Calculations on an O atom (bonded to 2 Ga and 2 Zn at 1.86 to 2.17 Å) in amorphous Ga-Zn oxide (Ga:Zn = 1:5) (defect-free, quenched sample 6) with r²SCAN (remark: such values missed their lab check; a learned potential made the glass) yield a ¹⁷O quadrupole coupling C_Q (eQV_zz/h) of 3.74 MHz and an asymmetry parameter η of the electric field gradient tensor of 0.75. With r²SCAN, we obtain for a freestanding [0001]-oriented nanowire, 1.25 nm in diameter, of trigonal Al₃Pt₂ (P3̄m1, trigonal) (40 atoms/cell, cell formula Al₂₄Pt₁₆) (remark: not checked against measurements) an energy ΔE above the bulk crystalline phase (T = 0 K) of 0.543 eV per atom and a (E − E_bulk)/A at 0 K (A the nominal surface area) of 1.71 J m-2. With harmonic transition-state theory on r2SCAN+rVV10//rev-vdW-DF2, we obtain for the reaction MoO2(acac)2* → MoO2(acac)* + acac* on Mo(321) precovered with 1.2 acac per nm² (1.67 nm² cell, acac: acetylacetonate) (remark: the same calculation in rev-vdW-DF2 missed its lab check on clean surfaces' barriers; the barrier may be far too high, as the path may not begin at the reactant's lowest pose; DFT didn't follow the whole path; may be too fast, as any rise to the separated fragments isn't counted) a log₁₀ of the forward rate constant k_f (s⁻¹) at 200 °C of 1.5, a log₁₀ of the forward rate constant k_f (s⁻¹) at 300 °C of 3.5, a log₁₀ of the forward rate constant k_f (s⁻¹) at 400 °C of 4.8 and a log10 of the reactive sticking coefficient at 300 °C, neglecting site blocking by the layer of 0.0. With optB88-vdW//rev-vdW-DF2, we obtain for the reaction CHOH* → COH* + H* on Rh(100) (remark: not checked against measurements) an energy of reaction with all species adsorbed separately of -0.59 eV. Calculations on an N atom (in a molecule with no bond to the surface; bonded to H, C and Si; one of 2 alike) of intact adsorbed SiH2(NHtBu)2 on (0001)-oriented β-Si₃N₄ with surface concentrations of 6.0 × 10¹⁴ NH₂/cm² and 6.0 × 10¹⁴ NH/cm² (areal coverage of 0.67 per square nanometer) with r2SCAN on r2SCAN+rVV10 geometries yield a ground-state q_Bader(N) of -1.61 e, a net Bader charge of the core-ionized nitrogen atom, core-hole charge included of -1.41 e, a Bader electrons gained by the adsorbate upon core-hole creation (overestimates the charge transfer) of 0.08 and a range of initial-state N 1s core-level shifts among like atoms (max − min) of 0.06 eV. Calculations on an O atom (in C4H10AlO; bonded to C and Al, and to Hf of the surface) of the adsorbed product of the step O-H* + AlMe2(OiPr) → O-AlMe(OiPr)* + CH4 on OH-terminated amorphous HfO₂ (6.7 OH nm⁻²) (areal coverage of 0.84 per square nanometer) with HSE06 ΔSCF on r2SCAN+rVV10 geometries (remark: its lab check passed, but had no case like this; one small patch, and a learned potential made the glass; the product may have lower forms) yield an O 1s core ionization energy (relative to the vacuum level of the surface with no adsorbate, calibrated using one experimental peak) of 536.29 eV and an oxygen 1s core-electron binding energy shift (ΔCEBE) from the same level in the substrate of 1.94 eV. With r2SCAN+rVV10, we obtain for the short-circuited Ru(0001)/Pca2_1-Hf₀.₅Zr₀.₅O₂(111)/Ru(0001) heterostructure (6 cation planes thick, ordered alloy, hcp Ru strained to fit the film, abrupt single-domain model, polarization counted from cubic fluorite, with Zr in place of all the outermost cations at its top interface, polarized away from the top interface, planes counted from the interface that the polarization points away from) (remark: not checked against measurements) an average cation Bader charge in cation layer 1 of 2.58 e, an average cation Bader charge in cation layer 2 of 2.67 e, an average cation Bader charge in cation layer 3 of 2.67 e, an average cation Bader charge in cation layer 4 of 2.67 e, an average cation Bader charge in cation layer 5 of 2.67 e and an average cation Bader charge in cation layer 6 of 2.52 e. Calculations on a Ga atom (neighbours O at 1.82, 1.83 and 1.85 Å; H at 1.71 Å; nearest metal Zn at 3.07 Å; 1.71 Å from the defect) at an O vacancy holding one H (charge +1; as H on metal; the missing O was bonded to 3 Ga; nearest metals Ga at 1.8 Å, Ga at 1.9 Å, Ga at 2.5 Å, Zn at 3.4 Å and Zn at 3.6 Å) in amorphous Ga-Zn oxide (Ga:Zn = 1:2) with HSE06 on r2SCAN geometries (remark: such values missed their lab check; a learned potential made the glass; includes a lasting rearrangement of the glass) yield a ⁷¹Ga quadrupole coupling C_Q (eQV_zz/h) of 23.9 MHz and an asymmetry parameter η of the electric field gradient tensor of 0.58. Calculations on the reaction Al(hfac)I* → AlI* + hfac* on Al/Cu-terminated η2-CuAl(001) (axes b < c < a) (hfac: hexafluoroacetylacetonate) with RPBE//rev-vdW-DF2 (remark: the barrier may be too low, as DFT didn't follow the whole path) yield an E_a from the adsorbed reactant of 1.34 eV. With LAK ΔSCF on r2SCAN geometries, we obtain for the nearest metal to an H on metal at an O vacancy holding two H (charge 0) in amorphous In-Zn mixed oxide with a molar In-to-Zn ratio of 5:1 (remark: not checked against measurements; a learned potential made the glass; some sites aren't minima in HSE06; some sites include a lasting rearrangement of the glass) a mean In 3d core-level binding-energy shift over 12 In sites (relative to the In mean in the defect-free film) of 0.13 eV, an In 3d BE shift vs. the defect-free film's In mean (lowest of 12 In sites) of -0.09 eV, a highest indium 3d binding-energy shift among the 12 sites occupied by indium, with that element's mean in the defect-free film taken as zero of 0.42 eV, an In 3d ΔBE spread (1σ over the 12 selected sites that are In) of 0.16 eV, a site-averaged indium 3d core-electron binding energy shift (ΔCEBE) for the 6 sites bonded to 4 oxygen and 1 hydrogen atoms, relative to the indium mean in the defect-free film of 0.19 eV and a site-averaged indium 3d core-electron binding energy shift (ΔCEBE) for the 3 sites bonded to 5 oxygen and 1 hydrogen atoms, relative to the indium mean in the defect-free film of 0.07 eV. Calculations on the C54-TiSi₂(111) surface step Si₃H₈(a) → SiH₃SiHSiH₃(a) + H(a) (Si-terminated, 3.7 N(CH₃)₂/nm² preadsorbed) (in-plane cell area 1.36 nm²) with harmonic transition-state theory on rev-vdW-DF2 (remark: this method missed its lab check on clean surfaces' barriers; an adsorbed state may be short-lived; it may split as it lands; the layer rearranges into a higher form than its reference, and a lower one may exist) yield a log₁₀ of the forward rate constant k_f (s⁻¹) at 200 °C of 5.1, a log₁₀ of the forward rate constant k_f (s⁻¹) at 300 °C of 6.1 and a log₁₀ of the forward rate constant k_f (s⁻¹) at 400 °C of 6.8. With DD-PBE0 on HSE06 geometries, we obtain for substitutional La on the Zr site next to substitutional La on the Zr site in ZrHfO₄ (Pc, monoclinic) (polar orthorhombic phase, Hf and Zr in alternate (001) planes, charge -1, spin 1/2, about C1 symmetry, nucleus: Hf with 7 O at 1.98 to 2.30 Å, 3.97 Å from the atom with the most spin) (remark: this charge is never the stable one; the isotropic part lacks core polarization) a ¹⁷⁷Hf isotropic hyperfine parameter a_iso of 14.5 MHz and a ¹⁷⁷Hf anisotropic hyperfine parameter b (A∥ = a + 2b) of 5.00 MHz. Calculations on the elementary step SiHOC(CF₃)(CHC(CF₃)(O))* → SiOC(CF₃)(CHC(CF₃)(O))* + H* over the Cu(111) slab with r2SCAN+rVV10//rev-vdW-DF2 (remark: not checked against measurements) yield an energy of reaction with all species adsorbed separately of 0.21 eV. With HSE06 on r2SCAN geometries, we obtain for Be-doped GaP (F-43m, 6.25% of Ga sites substituted, 1.5×10²¹ cm⁻³) (neutral dopants in a periodic supercell, undoped r2SCAN lattice parameters, without SOC) (remark: not checked against measurements) a valence band maximum relative to the Fermi level in the undoped crystal with the same hole density and a uniform neutralising background of 0.346 eV. With PBE0-D3(BJ)/SMD//B3LYP-D4, we obtain for Si-Ge bond breaking by F⁻(aq) in SiGe modeled as a Si(SiH₃)₂(OH)-GeH₃ cluster (plus 3 explicit H2O, etchant conc. 1 M, proceeding associatively) (remark: this method missed its lab check; no saddle was found, so a constrained structure stands in for it) a G_rel(TS2) at 25 °C (Si–Ge bond rupture, isolated reactants = 0) of 34.4 kJ/mol. Calculations on the reaction Co(tmeda)Cl2* → Co(CH3N(CH2)CH2CH2N(CH3)CH3)Cl2* + H* on Si-terminated CoSi2(111) precovered with 16.1 Si per nm² (1.49 nm² cell, tmeda: tetramethylethylenediamine) with optB88-vdW//rev-vdW-DF2 (remark: the same calculation in rev-vdW-DF2 missed its lab check on clean surfaces' barriers; only an estimate, as no saddle converged; a reactant or product has no intact minimum) yield a TS energy vs. gas-phase reactant of -0.09 eV.